Simulation summary

Within r2SCAN+rVV10, BaAs3 (C2/m) is found to have a Q_LSP (−ε′/ε″) at 800 nm of 0.00. SrRh2Ga2 (Fddd) was studied in r²SCAN, where its Q_LSP (−ε′/ε″) at 800 nm equals 0.00, its reflectivity at 800 nm equals 56 %, its daylight transmittance at a film thickness of 10 nm equals 29 % and its reflectivity difference ΔR between polarisations at λ = 800 nm equals 23 points.